Compound & Case & Functional & Remark & C_Q(¹⁷O) [MHz] & EFG asymmetry parameter η \\
\hline
low-density a-InGaZnO$_4$ model with ρ = 4.75 g·cm⁻³ & O atom (bonded to 2 In and 2 Zn; 2.79 Å from the defect) at an O vacancy holding one H (charge -1; as H on metal; the missing O was bonded to 2 In and 1 Ga; nearest metals Ga at 1.7 Å, In at 1.9 Å, Ga at 3.3 Å, Zn at 3.6 Å and In at 3.7 Å) & r²SCAN & such values missed their lab check; a learned potential made the glass; it may ionize in a larger cell; metals trap two of the electrons, and in HSE06 such forms are almost never as stable as charge +1; the sign means little, as η is near 1 & -2.59 & 0.95 \\